Calculated properties

Calculations on the initial uptake of MoCl5 after the inhibitor thiophene (100 Pa; a full layer wherever it stays) on bare TiN(100) versus amorphous SiO2 with 4.1 OH per nm² (precursor at 10 Pa) with transition-state theory on rev-vdW-DF2//r2SCAN+rVV10 (no better than guessing on published processes) (remark: this method missed its lab check on sticking probabilities; first steps on ideal surfaces, not a film's selectivity; one patch of a glass that a learned potential made; the slab has a lower form; this approach missed its lab check on selectivity; uptake on SiO2 may be too low; uptake on TiN(100) is rough) yield a log10 of the uptake rate on TiN(100) over that on SiO2 (250 °C) of 2.0, a log10 of the uptake rate on TiN(100) over that on SiO2 (400 °C) of 2.5 and a log10 of the uptake rate on TiN(100) over that on SiO2 (550 °C) of 2.8.